Simulation summary

* VPd7 (I4/mmm), (100) surface, 5.8 Å film: r²SCAN+rVV10 mean density of states in a window of roughly ±0.2 eV centred on E$_F$ 1.008 states/eV per atom, spin polarization ratio near the Fermi energy 31.87 %, maximum site-projected spin moment 1.941 Bohr magnetons
* Co$_8$Si (I4/mmm), (110)-oriented surface, 10.4 Å film: PBEsol mean density of states in a window of roughly ±0.2 eV centred on E$_F$ 1.233 states/eV per atom, spin polarization ratio near the Fermi energy -61.19 %, maximum site-projected spin moment 1.658 Bohr magnetons
* BaGa$_2$Si$_2$ (Cmcm): r²SCAN+SOC mean density of states in a window of roughly ±0.2 eV centred on E$_F$ 0.131 states/eV per atom
* Ge$_4$NiPd$_2$ (R$\bar{3}$m), (11$\bar{2}$0)-oriented surface, 7.7 Å film: r2SCAN mean density of states in a window of roughly ±0.2 eV centred on E$_F$ 0.402 states/eV per atom